Computed values

Si(110), with one H on each top Si atom, etch step (*Si)(*SiH)2SiCl + HCl(g) → (*Si)(*SiH)SiCl2 + *SiH2 (HCl breaking the Si-Si chain bond), 1.25 nm² cell
functional: r2SCAN+rVV10
transition-state shift in the cell's outward dipole moment, referenced to the surface before the step: -0.50 e Å
Hirshfeld partial charge on the reacting chlorine in the transition state: -0.29 e
Hirshfeld partial charge on the reacting hydrogen in the transition state: -0.05 e
Δμ⊥ per cell (initial surface → adsorbed products, outward positive): -0.08 e Å

cleavage of chlorine from surface-bound SiCl₂CH₂CHCH₂, with SiClCH₂CHCH₂ and Cl both staying adsorbed, on NiSi₂(111) terminated by silicon
functional: harmonic transition-state theory on rev-vdW-DF2
remark: this method missed its lab check on barriers
log10 kf(200 °C) in s⁻¹: 5.6
log10 kf(300 °C) in s⁻¹: 6.9
log10 kf(400 °C) in s⁻¹: 7.7
log10 of the site-normalized backward rate constant in s⁻¹ at unit coverages, 300 °C: 5.2

atomic O adsorbed on amorphous HfO2 with 6.7 OH per nm², coverage 0.84 per nm²
functional: ωB97M-V//r2SCAN+rVV10
remark: not checked against measurements; one small patch, and a learned potential made the glass; a bond of the surface opens
adsorption energy (negative if bound): -2.43 eV
energy of adsorption from half an isolated O₂ molecule: 0.24 eV

IGZO (InGaZnO₄) (P2/m, #10), point defect V_In, Ga/Zn row ordering, q = 0, S = 1/2, In site (6 × O, mean distance 2.19 Å), ~C1 symmetry
functional: r2SCAN on HSE06 geometries
remark: the state is in doubt
integrated spin density summed over all Ga sites: 0.00 electrons
integrated spin density summed over all In sites: 0.00 electrons
integrated spin density summed over all O sites: 1.00 electrons
integrated spin density summed over all Zn sites: 0.00 electrons

TiN (Fm-3m), Pd migration by the vacancy mechanism, on N's site, paired with a vacancy of N
functional: optB86b-vdW on r2SCAN geometries
remark: not checked against measurements; activation energies built on it missed their lab check
migration barrier in all three dimensions: 3.52 eV
highest saddle-point energy for solute jumps, relative to the most stable solute–vacancy pair: 1.75 eV

inward hopping of C atoms at the Al-terminated (001) facet of θ-CuAl₂, 1.4 C/nm², most stable surface site → most stable subsurface site within the top 2.15 Å
functional: rev-vdW-DF2 + harmonic transition-state theory
remark: not checked against measurements
log10 of the rate coefficient in 1/s at 200 °C: 0.4
log10 of the rate coefficient in 1/s at 300 °C: 2.6
log10 of the rate coefficient in 1/s at 400 °C: 4.2

a stack of amorphous HfO2 on amorphous Al2O3, interface 1
functional: TASK
remark: one small model of the interface; the same calculation in HSE06 missed its lab check
VBM of a-HfO₂ referenced to the VBM of a-Al₂O₃: 0.10 eV
conduction-band discontinuity ΔEc, amorphous Al₂O₃ minus amorphous HfO₂: 0.70 eV

a-SiO₂ slab with 4.1 surface OH per nm², reaction O-[C3H9Si]* + HfCp2Me2 → O-Hf(C5H5)2Me* + [C3H9Si]Me (HfCp2Me2 = bis(cyclopentadienyl)dimethylhafnium) at a full inhibitor layer of (dimethylamino)trimethylsilane (bound by SiMe3(NMe2) + H* → SiC3H9* + C2H7N; 2.8 per nm²), slab cell with a surface area of 1.45 nm²
functional: HSE06-D3(BJ)//r2SCAN+rVV10
remark: not checked against measurements; one patch of a glass that a learned potential made; the slab has a lower form
reaction energy to the adsorbed products, relative to the separated reactants: -0.20 eV
reaction energy between isolated reactants and isolated products: -0.72 eV

reaction CH3C(CH2)C(CH3)CH3* → dmbd* + H* on Ru(10-15), dmbd: 2,3-dimethylbutadiene
functional: r2SCAN+rVV10//rev-vdW-DF2
remark: the same calculation in rev-vdW-DF2 missed its lab check
energy barrier for the surface reaction from the adsorbed initial state: 0.08 eV

amorphous Al2O3 with 7.2 OH per nm², reaction O-H* + Hf(MeCp)2Me2 → O-Hf(MeCp)2Me* + CH4 (Hf(MeCp)2Me2 = dimethylbis(methylcyclopentadienyl)hafnium), 2.22 nm² cell, gas at 10 Pa
functional: transition-state theory on ωB97M-V//r2SCAN+rVV10
remark: not checked against measurements; one patch of a glass that a learned potential made; the slab has a lower form
Arrhenius activation energy of the gaseous product's desorption step, 250 °C: 0.16 eV
decadic logarithm of the rate constant for release of the gaseous product from the surface in s⁻¹ at 250 °C: 12.0

gaseous TaHCl2, name: dichlorohydridotantalum
functional: r2SCAN-D4//ωB97X-D3(BJ)
remark: not checked against measurements; a ground state's spin is unsure
adiabatic electron affinity EA_ad: 1.10 eV
anion vertical detachment energy: 1.51 eV

anatase titanium dioxide, point defect Hᵢ, lowest-energy configuration for each charge state
functional: r2SCAN
remark: not checked against measurements
lowest principal elastic dipole moment at charge +1 and EF = Ev (positive sign: defect expands the lattice): 2.2 eV
middle eigenvalue of the elastic dipole tensor, charge state +1, EF at the valence band maximum (positive for lattice expansion): 3.5 eV
maximum eigenvalue of the elastic dipole tensor Pij for q = +1 and EF = E_VBM (positive = expansive): 4.7 eV

outward migration of hydrogen at the Mo(321) stepped surface, H areal density 1.8 nm⁻², from the energetically preferred site 2.15–4.3 Å below the surface to that in the top 2.15 Å
functional: rev-vdW-DF2
effective barrier for the overall process, ZPE not included: 0.24 eV
ZPE correction to Ea: -0.04 eV
frequency prefactor evaluated at 300 °C: 1.1e+13 s⁻¹

surface reaction CoCl₂(ads) + H(ads) → CoCl(ads) + HCl(ads) on Co/Si-terminated CoSi(100)
functional: optB88-vdW//rev-vdW-DF2
remark: this method puts whole depositions too far uphill
reaction energy E_rxn, non-interacting separate adsorbates: 1.39 eV

a-In–Ga–Zn–O with cation ratio In:Ga:Zn = 2:2:1, In atom (bonded to 6 O at 2.10 to 2.41 Å), defect-free quenched configuration #8
functional: HSE06 on r2SCAN geometries
remark: such values missed their lab check, which had only other elements; a learned potential made the glass; the sign means little, as η is near 1
¹¹⁵In nuclear quadrupole coupling constant (C_Q): -145 MHz

PF₃ adsorbed on Si-terminated PtSi(011) (axes b < a < c)
functional: r2SCAN+rVV10//rev-vdW-DF2
remark: the same calculation in rev-vdW-DF2 missed its lab check
adsorption energy E_ads (negative = bound): -0.71 eV
formation energy relative to HF(g), PH₃(g) and H₂(g): -2.11 eV

initially bare monoclinic ZrO2(-111), after replacing 6.8 O per nm² by 2 Br each, 1.33 nm² cell
functional: r2SCAN+rVV10
remark: a rebuilt layer, which a real surface needn't reach
vacuum potential energy step change from the unmodified surface, relative to the deep-slab potential: 1.41 eV

indium phosphide (InP), point defect Mg_In, charge -1, atom: P with 1 Mg at 2.51 Å and 3 In at 2.53 Å, 2.5 Å from the defect
functional: PBEsol ΔSCF on r2SCAN geometries
remark: such values missed their lab check, which had only other elements; one k-point can split like atoms by about 0.3 eV
change in phosphorus 2p binding energy from its perfect-crystal value: -0.56 eV

an adatom of Cu on free-standing monolayer 1T-PtSe2
functional: rev-vdW-DF2
remark: not checked against measurements
neutral-state formation energy with face-centred cubic copper as the reference phase: 1.80 eV

wurtzite-structure AlN with 6.25% cation-site occupancy by zirconium and 2.08% charge-compensating metal-site vacancies, fully relaxed, single Al₄₄Zr₃N₄₈ SQS
functional: HSE06
remark: not checked against measurements
a-axis lattice constant: 3.150 angstrom
lattice parameter c: 4.950 angstrom

gas-phase dissociative electron attachment e⁻ + SiMeCl2 → SiCl2 + CH3⁻
functional: ωB97M-V//ωB97X-D3(BJ)
remark: not checked against measurements
reaction threshold energy from thermochemistry at 0 K: 1.85 eV

gaseous InMe2
functional: PBE0-D3(BJ)
coordination bond length In-C, central atom to ligand: 2.196 angstrom
IAO partial charge of the central In atom: 0.63 e
q_Bader(In), central atom: 0.77 e

isolated neutral Os–Pb diatomic system, lowest-energy electronic solution found, interaction potential in units of the bare nucleus–nucleus Coulomb energy
functional: scalar-relativistic r2SCAN
remark: not checked against measurements; lacks spin-orbit coupling, which matters here
φ(r = 1.2 Å): 0.00202
φ(r = 1.3 Å): 0.00142
φ(r = 1.4 Å): 0.000993
φ(r = 1.5 Å): 0.000690
φ(r = 1.6 Å): 0.000474
φ(r = 1.8 Å): 0.000186

C (Fd-3m), interstitial Cl
functional: r2SCAN
remark: the spin is unsure; a lower state may be missing
unpaired-electron count n_unp at a net charge of +1: 0.0
unpaired-electron count n_unp at a net charge of 0: 1
unpaired-electron count n_unp at a net charge of -1: 0.0
m_loc(Cl), q = 0, PAW-sphere projection: 0.00 μ_B